First-principles data

[LAK on r2SCAN geometries] a-InGaZnO (In:Ga:Zn = 3:2:1), Zn atom (bonded to 5 O at 1.98 to 2.29 Å), defect-free, melt-quenched sample 5 (remark: such values missed their lab check; a learned potential made the glass): C_Q (e²qQ/h) of ⁶⁷Zn = -12.4 MHz
[r2SCAN] amorphous In-Ga-Zn oxide (In:Ga:Zn = 2:3:1), Zn atom (bonded to 5 O; 3.86 Å from the defect) at an O vacancy with one H 3.9 Å away (charge -1; as H on metal; the missing O was bonded to 1 In, 2 Ga and 1 Zn; the metals nearest to the vacant site are Zn at 1.5 Å, Ga at 1.8 Å, Ga at 2.1 Å, Zn at 2.6 Å and In at 3.6 Å) (remark: such values missed their lab check; a learned potential made the glass; metals trap two of the electrons, and in HSE06 such forms are almost never as stable as charge +1; the sign means little, as η is near 1): C_Q (e²qQ/h) of ⁶⁷Zn = 18.4 MHz, asymmetry parameter of the nuclear quadrupole interaction = 0.93
[LAK on r2SCAN geometries] a-InGaZnO (In:Ga:Zn = 1:3:2), Zn atom (bonded to 4 O; 3.82 Å from the defect) at interstitial H (charge -1; as a hydroxyl; nearest metals Ga at 2.3 Å, Zn at 2.5 Å, Zn at 3.0 Å, In at 3.2 Å and Zn at 3.4 Å) (remark: such values missed their lab check; a learned potential made the glass; metals trap two of the electrons, and in HSE06 such forms are almost never as stable as charge +1): C_Q (e²qQ/h) of ⁶⁷Zn = -17.5 MHz
[LAK on r2SCAN geometries] amorphous In-Ga-Zn oxide (In:Ga:Zn = 2:1:3), Zn atom (bonded to 3 O; to 4 O without the defect; 2.39 Å from the defect) at an O vacancy (charge +2; the missing O was bonded to 1 Ga and 3 Zn; nearest metals Zn at 2.3 Å, Zn at 2.4 Å, Zn at 2.6 Å, Ga at 3.0 Å and Zn at 3.4 Å) (remark: such values missed their lab check; a learned potential made the glass): C_Q (e²qQ/h) of ⁶⁷Zn = 53.4 MHz
[HSE06 on r2SCAN geometries] amorphous In-Zn oxide (In:Zn = 1:5), Zn atom (bonded to 4 O; 3.98 Å from the defect) at interstitial H (charge +1; as a hydroxyl; nearest metals Zn at 2.4 Å, Zn at 2.4 Å, Zn at 2.6 Å, Zn at 2.6 Å and In at 2.7 Å) (remark: such values missed their lab check; a learned potential made the glass): C_Q (e²qQ/h) of ⁶⁷Zn = 13.5 MHz
[LAK on r2SCAN geometries] amorphous Ga-Zn-O with Ga:Zn = 1:2, Zn atom (bonded to 4 O; 3.85 Å from the defect) at an O vacancy holding one H (charge +1; as H on metal; the missing O was bonded to 1 Ga and 2 Zn; nearest metals Ga at 1.8 Å, Zn at 1.9 Å, Zn at 2.6 Å, Zn at 3.4 Å and Ga at 3.4 Å) (remark: such values missed their lab check; a learned potential made the glass): C_Q (e²qQ/h) of ⁶⁷Zn = 22.9 MHz
[LAK on r2SCAN geometries] amorphous In-Zn oxide (In:Zn = 1:2), Zn atom (bonded to 4 O; 2.40 Å from the defect) at interstitial H (charge -1; as a hydroxyl; nearest metals Zn at 2.2 Å, Zn at 2.4 Å, Zn at 2.5 Å, Zn at 2.5 Å and Zn at 2.6 Å) (remark: such values missed their lab check; a learned potential made the glass; it may ionize in a larger cell; metals trap two of the electrons, and in HSE06 such forms are almost never as stable as charge +1; includes a lasting rearrangement of the glass): C_Q (e²qQ/h) of ⁶⁷Zn = 25.0 MHz
[r2SCAN] a-InGaZnO (In:Ga:Zn = 5:1:3), Zn atom (bonded to 4 O; 3.68 Å from the defect) at interstitial H (charge -1; as H on metal; nearest metals Zn at 1.7 Å, In at 1.9 Å, Zn at 2.6 Å, In at 3.2 Å and In at 3.3 Å) (remark: such values missed their lab check; a learned potential made the glass; usually not the lowest form at this charge; includes a lasting rearrangement of the glass): C_Q (e²qQ/h) of ⁶⁷Zn = 21.7 MHz, asymmetry parameter of the nuclear quadrupole interaction = 0.53
[LAK on r2SCAN geometries] a-InGaZnO (In:Ga:Zn = 1:3:6), Zn atom (bonded to 4 O; 3.52 Å from the defect) at interstitial H (charge +1; as a hydroxyl; nearest metals Zn at 2.2 Å, Zn at 2.4 Å, Ga at 2.4 Å, In at 2.7 Å and Zn at 2.8 Å) (remark: such values missed their lab check; a learned potential made the glass): C_Q (e²qQ/h) of ⁶⁷Zn = -30.6 MHz
[LAK on r2SCAN geometries] a-InGaZnO (In:Ga:Zn = 1:1:4), Zn atom (bonded to 4 O; 2.86 Å from the defect) at interstitial H (charge +1; as a hydroxyl; nearest metals Zn at 2.3 Å, Ga at 2.6 Å, Ga at 2.7 Å, In at 2.9 Å and Zn at 2.9 Å) (remark: such values missed their lab check; a learned potential made the glass): C_Q (e²qQ/h) of ⁶⁷Zn = -16.7 MHz
[LAK on r2SCAN geometries] a-InGaZnO (In:Ga:Zn = 1:1:2), Zn atom (with a share of the trapped electrons; neighbours O at 1.96, 1.96 and 2.19 Å; nearest metal Ga at 2.51 Å; 1.58 Å from the defect) at an O vacancy holding one H (charge -1; as H on metal; the missing O was bonded to 1 Ga and 2 Zn; nearest metals Zn at 1.6 Å, Ga at 1.7 Å, Zn at 2.1 Å, Zn at 3.2 Å and Ga at 3.3 Å) (remark: such values missed their lab check; a learned potential made the glass; it may ionize in a larger cell; metals trap two of the electrons, and in HSE06 such forms are almost never as stable as charge +1): C_Q (e²qQ/h) of ⁶⁷Zn = 21.8 MHz, asymmetry parameter of the nuclear quadrupole interaction = 0.24
[HSE06 on r2SCAN geometries] amorphous Ga-Zn-O with Ga:Zn = 1:1, Zn atom (bonded to 4 O; 2.35 Å from the defect) at interstitial H (charge -1; as a hydroxyl; nearest metals Zn at 2.4 Å, Ga at 2.4 Å, Zn at 2.4 Å, Zn at 2.6 Å and Ga at 3.2 Å) (remark: such values missed their lab check; a learned potential made the glass; metals trap two of the electrons; includes a lasting rearrangement of the glass; the sign means little, as η is near 1): C_Q (e²qQ/h) of ⁶⁷Zn = -9.8 MHz